Simulation summary

H2S adsorbed on bare Si(100), with buckled dimers (p(2×2)), coverage 0.85 per nm², intact by r2SCAN+rVV10 (remark: at best metastable, as a reacted form is lower in r2SCAN+rVV10) → adsorbate net charge from Bader analysis 0.01 e, adsorbate-induced shift of the vacuum level -0.46 eV
CH3C(C)CC(CH)CH3 adsorbed on Ru(10-11) by rev-vdW-DF2 → q_ads (Bader) -1.10 e, work function change upon adsorption at one adsorbate per 0.93 nm² -0.87 eV, wavenumber of the stiffest harmonic adsorbate mode 3033 cm⁻¹
B₂H₆ on fluorinated monoclinic ZrO₂(1̄11) with 18.0 F/nm², non-dissociative adsorption, θ = 0.75 nm⁻² by r2SCAN+rVV10 (remark: the surface is metastable, as it has a lower form) → adsorbate net charge from Bader analysis 0.06 e, adsorbate-induced shift of the vacuum level -0.29 eV
CH₃CH* on Al/Sc-terminated Al₃Sc(111) by rev-vdW-DF2 → q_ads (Bader) -1.36 e, work function change upon adsorption at one adsorbate per 1.16 nm² -0.35 eV, wavenumber of the stiffest harmonic adsorbate mode 2986 cm⁻¹
W(CH₃) surface species on an WSi₂(112) slab (tetragonal, Si-terminated) by rev-vdW-DF2 → q_ads (Bader) 0.09 e, work function change upon adsorption at one adsorbate per 1.24 nm² -0.13 eV, wavenumber of the stiffest harmonic adsorbate mode 3003 cm⁻¹
MoBr2 adsorbed on Si-terminated Mo3Si(110) by rev-vdW-DF2 → q_ads (Bader) -0.45 e, work function change upon adsorption at one adsorbate per 1.35 nm² 0.25 eV, wavenumber of the stiffest harmonic adsorbate mode 221 cm⁻¹
CCHCC adsorbed on Al/Co-terminated CoAl(110) by rev-vdW-DF2 → q_ads (Bader) -1.69 e, work function change upon adsorption at one adsorbate per 0.91 nm² -0.26 eV, wavenumber of the stiffest harmonic adsorbate mode 3068 cm⁻¹
CH₃C(C)O/Ni(111) by rev-vdW-DF2 → q_ads (Bader) -0.61 e, work function change upon adsorption at one adsorbate per 0.85 nm² -0.67 eV, wavenumber of the stiffest harmonic adsorbate mode 3052 cm⁻¹
Hf(NMe2)4 adsorbed on hydroxylated rutile SnO2(110), with 4.7 terminal OH and 4.7 bridging OH per nm², non-dissociative adsorption, θ = 0.78 nm⁻² by r2SCAN+rVV10 (remark: the gap nearly closes, so it's sensitive to the cell and method; at best metastable, as a reacted form is lower in r2SCAN+rVV10) → adsorbate net charge from Bader analysis 0.65 e, adsorbate-induced shift of the vacuum level -1.76 eV, adsorbate spin magnetic moment from Hirshfeld partitioning (absolute value) 0.73 Bohr magnetons
TiH(CH₃)Cl₂ adsorbed on the Al-terminated Al₃Ti(110) surface by rev-vdW-DF2 → q_ads (Bader) -1.68 e, work function change upon adsorption at one adsorbate per 1.4 nm² 0.06 eV, wavenumber of the stiffest harmonic adsorbate mode 3008 cm⁻¹
adsorbed H atom on Br-precovered Mo(110), Br precoverage 5.3 × 10¹⁴ cm⁻², supercell area of 1.12 nm² by rev-vdW-DF2 → q_ads (Bader) -0.41 e, work function change upon adsorption, ΔΦ 0.00 eV, wavenumber of the stiffest harmonic adsorbate mode 1372 cm⁻¹
CFO/W(110) by rev-vdW-DF2 → q_ads (Bader) -1.24 e, work function change upon adsorption at one adsorbate per 1.14 nm² 0.20 eV, wavenumber of the stiffest harmonic adsorbate mode 1024 cm⁻¹
Zn(Me-amd) adsorbed on Cu(111), Me-amd: N,N'-dimethylacetamidinate by rev-vdW-DF2 → q_ads (Bader) 0.03 e, work function change upon adsorption at one adsorbate per 0.9 nm² -1.36 eV, wavenumber of the stiffest harmonic adsorbate mode 3066 cm⁻¹
pyridine adsorbed on fluorinated bixbyite In2O3(111), with 3.4 bridging F per nm², non-dissociative adsorption, θ = 0.56 nm⁻² by r2SCAN+rVV10 → adsorbate net charge from Bader analysis 0.12 e, adsorbate-induced shift of the vacuum level -0.61 eV
Ru(PF₃)₃ adsorbed on the Al-terminated RuAl(100) surface by rev-vdW-DF2 (remark: some starts fell apart, so it may be short-lived) → q_ads (Bader) -1.89 e, work function change upon adsorption at one adsorbate per 1.61 nm² 1.15 eV, wavenumber of the stiffest harmonic adsorbate mode 844 cm⁻¹
SiCl₄ adsorbed on the hydrogen-terminated Si₀.₅Ge₀.₅(100) surface with a (2×1) dimer reconstruction and a single H on each dimer atom, non-dissociative adsorption, θ = 0.82 nm⁻² by r2SCAN+rVV10 (remark: one random arrangement of the alloy) → adsorbate net charge from Bader analysis -0.02 e, adsorbate-induced shift of the vacuum level -0.03 eV